r2SCAN+rVV10//rev-vdW-DF2 predicts that decomposition of surface-bound Ni(CO) to Ni* and CO* on Al-terminated Ni<sub>2</sub>Al<sub>3</sub> (10-11) (remark: this method puts whole depositions too far uphill) has a reaction energy with each species adsorbed separately of 0.51 eV. harmonic transition-state theory on rev-vdW-DF2 predicts that TiCl<sub>4</sub>* + SiI<sub>3</sub>* → TiCl<sub>3</sub>* + SiClI<sub>3</sub>* over Si/Ti-terminated C54 TiSi<sub>2</sub>(131), with the axes ordered a < b < c (remark: this method missed its lab check on barriers; the saddle has no imaginary mode on a rigid slab; close to its periodic image, so may depend on the cell's size; a much lower path may exist; a reactant or product has no intact minimum; further bonds break past the saddle) has a log10 of the forward reaction rate per site in s⁻¹ at unit coverages and 200 °C of -3.6, a log10 of the forward reaction rate per site in s⁻¹ at unit coverages and 300 °C of -0.7 and a log10 of the forward reaction rate per site in s⁻¹ at unit coverages and 400 °C of 1.3. PBEsol gives Nb (#229) (under uniaxial tension along [111], all other stress components relaxed) (remark: past the first instability in r2SCAN) a Cauchy stress at 30% tensile strain of 27.8 GPa, a Cauchy stress at 32.5% tensile strain of 28.7 GPa, a Cauchy stress at 35% tensile strain of 29.0 GPa and a Cauchy stress at 37.5% tensile strain of 28.1 GPa. HSE06 on r2SCAN geometries gives an O atom (bonded to 1 In and 2 Ga; 2.74 Å from the defect) at an O vacancy holding two H (charge 0; as two H on metals; the missing O was bonded to 2 Ga; nearest metals Ga at 1.7 Å, Ga at 1.9 Å, Ga at 2.6 Å, In at 3.4 Å and In at 3.5 Å) in amorphous In-Ga-O with In:Ga = 1:2 (remark: such values missed their lab check; a learned potential made the glass; includes a lasting rearrangement of the glass) a ¹⁷O QCC (C_Q) of 5.68 MHz. RPBE predicts that a single Ag adatom at a type-A step edge (square microfacet) of Os(0001) (remark: the same calculation in r2SCAN+rVV10 missed its lab check on barriers) has a terrace hopping barrier, upper terrace of 0.083 eV, a barrier to adatom hopping along the ascending step edge, on the lower terrace side of 0.296 eV, a step-edge crossing barrier for a downward hop, referenced to the adatom at the upper edge of 0.110 eV and an ES barrier for descent by hopping, E<sub>saddle</sub>(step) − E<sub>saddle</sub>(terrace) of -0.037 eV. r2SCAN+rVV10 gives magnesium cluster (n = 3) on a bare InP(110) substrate (lowest-energy isomer identified, without surface reaction) (remark: this method missed its lab check; may include a change of the surface itself; the flat form isn't level) an energy per metal atom referenced to the bulk phase of the metal of 0.01 eV and a per-atom atomization energy of the supported cluster, to free atoms and the bare surface of 1.81 eV. HSE06 on r2SCAN geometries predicts that InGaZnO4 (R3m) with Ta on 11.1% of the Ga sites (1.4×10²¹ cm⁻³) (crystal with Ga and Zn in separate layers, periodic array of neutral dopants, at the undoped r2SCAN lattice, site symmetry m, no spin-orbit coupling) (remark: not checked against measurements; another form is close in energy, and other methods may prefer it) has a M<sub>rms</sub>·V<sub>cell</sub> for dopant scattering of electrons (q = 0.73 Å⁻¹, states 1.51 eV from E<sub>c</sub>) of 57 eV Å³. binary-encounter-Bethe (BEB) theory on G0W0 levels//ωB97X-D3(BJ) predicts that gaseous 1,4-C6H4(NH2)2 (name: 1,4-diaminobenzene) (remark: not checked against measurements) has a 8 eV total electron ionisation (EI) cross-section of 0.200 Å², a 10 eV total electron ionisation (EI) cross-section of 0.870 Å², a 12 eV total electron ionisation (EI) cross-section of 1.90 Å², a 15 eV total electron ionisation (EI) cross-section of 3.99 Å², a 20 eV total electron ionisation (EI) cross-section of 7.99 Å² and a 30 eV total electron ionisation (EI) cross-section of 13.9 Å². r2SCAN on HSE06 geometries predicts that Zn substituting for In complexed with Zn substituting for In (Zn<sub>In</sub>–Zn<sub>In</sub>) in bixbyite In<sub>2</sub>O<sub>3</sub> (#206) (charge -1, spin 1/2, on the In site with 6 O at a mean 2.18 Å and the In site with 6 O at a mean 2.19 Å, about C1 symmetry, nucleus: In with 6 O at 2.14 to 2.21 Å, 3.97 Å from the atom with the most spin) (remark: this charge is never the stable one; the isotropic part lacks core polarization) has a Fermi contact hyperfine parameter a of ¹¹⁵In of -48.4 MHz and an axial component of the ¹¹⁵In hyperfine tensor, (A∥ − a<sub>iso</sub>)/2 of 0.94 MHz. r2SCAN with HSE06 band edges gives P on Se's site in MgZn3Se4 (P-43m) (an ordered alloy, in the growth that favours it most, with chemical potentials relative to the elements of -0.4 eV for P and -1.5 eV for Se) (remark: not checked against measurements) a formation energy E<sub>f</sub> of the defect with charge +3 for a Fermi level at the top of the valence band of 1.45 eV, a formation energy E<sub>f</sub> of the defect with charge +2 for a Fermi level at the top of the valence band of 1.13 eV, a formation energy E<sub>f</sub> of the defect with charge +1 for a Fermi level at the top of the valence band of 1.14 eV, a formation energy E<sub>f</sub> of the defect with charge -1 for a Fermi level at the top of the valence band of 2.11 eV and a formation energy with the Fermi level at midgap of 0.79 eV. rev-vdW-DF2 predicts that AlF<sub>3</sub>* on Al<sub>3</sub>Ta(110) (Al-terminated) with 8.6 C per nm² pre-adsorbed (in-plane cell area 1.4 nm²) (remark: the surface itself rearranges; the layer rearranges into a lower form than its reference; the layer has a lower arrangement that the search missed; may include a further rebuilding of the surface) has a work function change upon adsorption, ΔΦ of 0.43 eV and a maximum harmonic vibrational wavenumber of the adsorbate of 825 cm⁻¹. r2SCAN-D4/SMD//B3LYP-D4 gives the aqueous cleavage of the Si-O bond of Si(OH)3-OH by water (helped by F⁻) (explicit solvation by 3 further H2O, 1 mol dm⁻³ etchant, by an associative mechanism) (remark: this method missed its lab check) a Gibbs free energy of association of the separated reactants into the reactant complex at 25 °C of -3.2 kJ mol⁻¹, a G<sub>rel</sub> of the 1st TS (Si–O formation with 2-fold H transfer, 25 °C, separated reactants as reference) of 68.5 kJ mol⁻¹, a G<sub>rel</sub> of the 1st intermediate (adduct, T = 25 °C, referenced to separated reactants) of 51.5 kJ mol⁻¹, a free energy of the second transition state (2 hydrogen transfers) with respect to the isolated reactants at 25 °C of 60.1 kJ mol⁻¹, a G<sub>rel</sub> of intermediate 2 (adduct, 25 °C, reference: reactants at infinite separation) of 51.6 kJ mol⁻¹ and a relative Gibbs energy of TS3 (Si-O scission, 25 °C, separated reactants = 0) of 57.6 kJ mol⁻¹. r2SCAN gives wurtzite-type ZnO containing Si at 2.08% of cation sites and charge-balancing cation vacancies at 2.08% of cation sites (stress-free, single Zn<sub>46</sub>SiO<sub>48</sub> special quasirandom structure, lowest-barrier path found without constraints for polarization reversal in 48 formula units) (remark: not checked against measurements) a ferroelectric switching barrier of 54.4 meV per formula unit. LAK on r2SCAN geometries gives ZnSe (F-43m) with N on 6.25% of the Se sites (1.4×10²¹ cm⁻³) (periodic array of neutral dopants, at the undoped r2SCAN lattice, no spin-orbit coupling) (remark: not checked against measurements) a no. of itinerant holes per dopant atom of 1. RPBE//rev-vdW-DF2 gives NH<sub>3</sub>(a) → NH<sub>2</sub>(a) + H(a) on Ti<sub>5</sub>Si<sub>3</sub>(0001)-Si/Ti (remark: the program warned about an electronic state) an activation energy (E<sub>a</sub>) relative to the adsorbed reactant state of 0.93 eV and an E<sub>TS</sub> − E(gas-phase reactant) of 0.10 eV. ωB97M-V//r2SCAN+rVV10 predicts that the ligand transfer F* + Al(CH3)3 → CH3* + AlF(CH3)2, which hands CH3 to a top Hf atom (originally bonded to 6 F) on amorphous HfF<sub>4</sub> model (surface area of 1.39 nm² per cell) (remark: not checked against measurements; one site of one small amorphous model) has an energy of the lowest-energy bound state located relative to the separated reactants of -1.77 eV and an E(separated products) − E(most strongly bound state found) of 1.96 eV. HSE06 gives a Si vacancy near the SiO<sub>2</sub>/Si<sub>0.75</sub>Ge<sub>0.25</sub>(110) interface (Si<sub>0.75</sub>Ge<sub>0.25</sub> strained to Si) (6.5 Å into Si<sub>0.75</sub>Ge<sub>0.25</sub> from interface 2, local environment 2 Ge + 2 Si) (remark: one site in one model; one charge is only metastable; a nearby site is lower; a lower state of another sort isn't counted; the defect moves or rebonds away from this site; this method missed its lab check; includes rebonding) a vertical transition level relative to the valence band maximum of Si<sub>0.75</sub>Ge<sub>0.25</sub>, q = -2 → -3 of 1.38 eV, a lattice relaxation energy following the vertical -2 → -3 transition of 0.23 eV, a vertical transition level relative to the valence band maximum of Si<sub>0.75</sub>Ge<sub>0.25</sub>, q = -3 → -2 of 1.24 eV and a mass-weighted structural difference between the equilibrium geometries in charge states -2 and -3 of 11.5 amu^½ Å. PBEsol (partly with r2SCAN force constants) + T-matrix and Boltzmann transport gives O substituting for Ge (O<sub>Ge</sub>) in zinc blende Ge<sub>0.5</sub>Si<sub>0.5</sub> (#216) (charge state -1, 1 unpaired e⁻, O relaxed off-site like an interstitial next to a vacancy, ordered model, free-carrier scattering excluded, N<sub>d</sub> = 1×10²⁰ cm⁻³) (remark: the same calculation in r2SCAN missed its lab check on dopants that give free carriers; leaves out scattering by the defect's spin or reorientation; from a small supercell, whose images affect the defect strongly; the real, disordered material conducts heat much less well; rough, as an atom is too loosely held to be harmonic; the force constants are rough) a k<sub>L</sub> (T = 300 K, boundary scattering length 20 nm) of 5.91 W m⁻¹ K⁻¹, a k<sub>L</sub> (T = 300 K, boundary scattering length 100 nm) of 9.77 W m⁻¹ K⁻¹ and a k<sub>L</sub> (T = 300 K, boundary scattering length 1000 nm) of 14.5 W m⁻¹ K⁻¹. r2SCAN+rVV10//rev-vdW-DF2 predicts that CH3OH adsorbed on Mo(321) precovered with 5.4 I per nm² (1.11 nm² cell) (remark: the same calculation in rev-vdW-DF2 missed its lab check on clean surfaces) has an adsorbate binding energy (negative = attractive) of -0.60 eV and a change in E<sub>ads</sub> with respect to the pristine surface (positive = less strongly bound) of 0.60 eV. HSE06 predicts that interstitial Ta in 2H-MoTe2 (P63/mmc) has a shortest Ta–Mo bond length, q = +1 of 2.62 Å, a shortest Ta–Mo bond length, q = 0 of 2.62 Å and a shortest Ta–Mo bond length, q = -1 of 2.62 Å. PBE0-D3(BJ)//ωB97X-D3(BJ) predicts that the gas-phase reaction Hf(CH<sub>3</sub>O)<sub>2</sub>(NH<sub>2</sub>)<sub>2</sub> + NH<sub>3</sub> → Hf(CH<sub>3</sub>O)(NH<sub>2</sub>)<sub>3</sub> + CH<sub>3</sub>OH (remark: the same calculation in ωB97M-V missed its lab check on transition metals' reaction enthalpies) has a reaction enthalpy ΔH<sub>r</sub> (298 K) of 71.7 kJ mol⁻¹. TASK predicts that interstitial O near the interface of HfO2 on GaN(0001) (1.0 Å into the amorphous HfO2 from interface 1, the Ga face, (0001), of GaN against HfO2, bonded to 2 Ga + 1 N at charge +2, bonded to 1 Ga + 2 Hf at charge -2) (remark: one site in one model; one charge is only metastable; the defect moves or rebonds away from this site; its depth differs with its charge; the same calculation in HSE06 missed its lab check) has a (+1/0) charge transition level above the VBM of GaN of -0.15 eV. harmonic transition-state theory on RPBE//rev-vdW-DF2 gives the reaction PF* → F* + P* on Pt(111) a log10(k<sub>f</sub>/s⁻¹) at 200 °C of -1.6, a log10(k<sub>f</sub>/s⁻¹) at 300 °C of 1.0, a log10(k<sub>f</sub>/s⁻¹) at 400 °C of 2.8 and a log10(k<sub>rev</sub>/s⁻¹) at 300 °C, per site at unit coverages of 10.6. r2SCAN+rVV10 with PBEsol's Born charges and ε∞ predicts that perovskite PbTiO<sub>3</sub> with 6 Ti replaced by Zr in a supercell of 8 formula units (SQS (one configuration), zero-stress relaxation, monoclinic Cc, pseudocubic a ≤ b ≤ c, single domain at 0 K, constant strain (clamped)) (remark: this method missed its lab check; the cell is polar, so this may be a frozen ferroelectric's response) has a lowest eigenvalue of ε(0) of 45.2, an intermediate principal component of the diagonalized static dielectric tensor of 109 and a static dielectric constant ε<sub>s</sub> (largest principal component) of 132.